Calculated properties

| crystal | space group | case | theory | remark | result |
|---|---|---|---|---|---|
| natrite (Na2CO3) | - | (001) in-plane biaxial strain of +0.75% | PBEsol+D3(BJ) | - | energy relative to the unstrained cell 0.497 meV/atom; mean in-plane stress, positive in tension 0.957 GPa |
| SnSSe | P2_1/m | (100) in-plane biaxial strain of +0.8% | MACE-MPA-0+D3(BJ) (machine-learned potential) | - | energy relative to the unstrained cell 1.330 meV/atom; mean in-plane stress, positive in tension 1.094 GPa |
| Ta | Im-3m | (001) in-plane biaxial strain of -2% | CHGNet 0.3.0 (machine-learned potential) | - | energy relative to the unstrained cell 5.232 meV/atom; mean in-plane stress, positive in tension -2.336 GPa |
| HfSnS4 | C2/m | -1.2% [001] uniaxial strain | PBE+D3(BJ) | - | energy relative to the unstrained cell 1.007 meV/atom; uniaxial stress, positive in tension -1.226 GPa |
| ordered In0.5Ga0.25Al0.25Sb0.25As0.75 | Cm | -1.5% [100] uniaxial strain | LDA | - | energy relative to the unstrained cell 1.827 meV/atom; uniaxial stress, positive in tension -1.489 GPa |
| Ta3WN4 | Imm2 | (010) in-plane biaxial strain of -1% | SevenNet-l3i5 (machine-learned potential) | - | energy relative to the unstrained cell 4.739 meV/atom; mean in-plane stress, positive in tension -7.048 GPa |
| TaMoC2 | R-3m | (10-10) biaxial strain, ε_∥ = +3.6%, ε_⊥ = 0 | r2SCAN | doubtful: it includes the strain energy of another functional's geometry | energy relative to the unstrained cell 37.95 meV/atom |
| MnFe5 | P-3m1 | (0001) in-plane biaxial strain of -1.5% | PBEsol | doubtful | energy relative to the unstrained cell 7.561 meV/atom |